Task: estimate the r²SCAN result for L12 Pt3Zn (Pm-3m).
Answer: crystallographic density Dx 18.28 g/cc, E_compound − E_competing phases -5 meV per atom, E_coh 4.99 eV/atom and density of states at the Fermi energy 0.91 per eV per atom

Task: estimate the r²SCAN+rVV10 result for AgBiBr4 (P2/m).
Answer: crystallographic density Dx 5.67 g/cc, E_compound − E_competing phases 16 meV per atom and E_coh 2.61 eV/atom

Task: estimate the r²SCAN result for HfPtZn2 (Cmcm).
Answer: crystallographic density Dx 12.97 g/cc, E_compound − E_competing phases 19 meV per atom, E_coh 4.43 eV/atom and density of states at the Fermi energy 0.27 per eV per atom

Task: estimate the r²SCAN result for MnRu4Ga3 (I4/mmm).
Answer: crystallographic density Dx 10.38 g/cc, E_compound − E_competing phases -1 meV per atom, E_coh 4.95 eV/atom and density of states at the Fermi energy 0.70 per eV per atom

Q: What does r²SCAN give for Ca2PbGe2 (P4/mbm)?
A: The crystallographic density Dx is 5.63 g/cc, the E_compound − E_competing phases is 21 meV per atom, the E_coh is 3.55 eV/atom and the density of states at the Fermi energy is 0.45 per eV per atom.

Q: What does r²SCAN give for CaScH5 (C2/c)?
A: The crystallographic density Dx is 2.14 g/cc, the E_compound − E_competing phases is 34 meV per atom and the E_coh is 3.14 eV/atom.

Q: What does r²SCAN give for GeP64V15 (C2)?
A: The crystallographic density Dx is 3.51 g/cc, the E_compound − E_competing phases is 18 meV per atom and the E_coh is 4.03 eV/atom.

Q: What does r²SCAN+rVV10 give for Cu4GeP8 (I4_1/a)?
A: The crystallographic density Dx is 4.49 g/cc, the E_compound − E_competing phases is 13 meV per atom and the E_coh is 3.91 eV/atom.

Task: estimate the r²SCAN result for Fe3Pd13 (Amm2).
Answer: crystallographic density Dx 11.06 g/cc, E_compound − E_competing phases 17 meV per atom, E_coh 4.33 eV/atom and density of states at the Fermi energy 0.61 per eV per atom

Q: What does r²SCAN give for AsRuSe (P2_1/c)?
A: The crystallographic density Dx is 7.99 g/cc, the E_compound − E_competing phases is 60 meV per atom and the E_coh is 4.38 eV/atom.
Experiment gives it a density of 8.11 g/cm³ (arsenopyrite type, 298 K, X-ray density).

Q: What does r²SCAN give for Ba2Pt4Ge5 (Cmcm)?
A: The crystallographic density Dx is 9.90 g/cc, the E_compound − E_competing phases is 24 meV per atom, the E_coh is 4.95 eV/atom and the density of states at the Fermi energy is 0.39 per eV per atom.

Task: estimate the r²SCAN+U result for V2Si2O7 (P-1).
Answer: crystallographic density Dx 3.77 g/cc and E_compound − E_competing phases 44 meV per atom

Q: What does r²SCAN+rVV10 give for Cd8Hg7S8Se8W (P1)?
A: The crystallographic density Dx is 6.51 g/cc, the E_compound − E_competing phases is 170 meV per atom, the E_coh is 2.60 eV/atom and the density of states at the Fermi energy is 0.10 per eV per atom.

Q: What does r²SCAN give for BiGaO3 (R3m)?
A: The crystallographic density Dx is 8.71 g/cc, the E_compound − E_competing phases is 64 meV per atom and the E_coh is 4.33 eV/atom.

Task: estimate the r²SCAN+U result for MoO6Sc2 (P4_2/mnm).
Answer: crystallographic density Dx 4.45 g/cc and E_compound − E_competing phases 44 meV per atom

Task: estimate the r²SCAN result for Ag16Cu8P7ReSe32 (P1).
Answer: crystallographic density Dx 5.83 g/cc, E_compound − E_competing phases 34 meV per atom, E_coh 3.12 eV/atom and density of states at the Fermi energy 0.00 per eV per atom